Calculated properties

According to LAK on r2SCAN geometries, an O atom (bonded to 3 Ga; 2.76 Å from the defect) at an O vacancy holding one H (charge +1; as H on metal; the missing O was bonded to 3 Ga; nearest metals Ga at 1.7 Å, Ga at 2.0 Å, Ga at 2.0 Å, Ga at 2.9 Å and Ga at 3.1 Å) in amorphous Ga<sub>2</sub>O<sub>3</sub> (remark: such values missed their lab check; a learned potential made the glass) has an electric quadrupole coupling constant C_Q of the O-17 nucleus of 3.35 MHz. At the HSE06 level, Re<sub>2</sub>SbO<sub>6</sub> (C2/c) (r²SCAN geometry, b < c < a setting) shows a resistivity-mean free path product ρλ in the constant-λ approximation (from the orientationally averaged conductivity) of 29.9 ×10⁻¹⁶ Ω m². According to r2SCAN+rVV10, wurtzite-structure GaN with 8.33% of its cation sites occupied by Lu (cell and ions relaxed to zero stress, single Ga<sub>44</sub>Lu<sub>4</sub>N<sub>48</sub> SQS cell) has a mean Bader net atomic charge on gallium of 1.66 e, a mean Bader net atomic charge on lutetium of 1.96 e and a mean Bader net atomic charge on nitrogen of -1.68 e. At the HISS level, non-defect O atom near the interface of a-In<sub>3</sub>GaZn<sub>2</sub>O<sub>8</sub> with an a-HfO<sub>2</sub> overlayer (2.0 Å into the amorphous HfO2 from interface 1, total charge +1, reaction: O-H → H on another O, sought towards the channel's middle) (remark: one path at one site in one model; a higher saddle may be missing; more than one step, with one saddle converged; not checked against measurements) shows an activation energy of the forward reaction of 1.19 eV.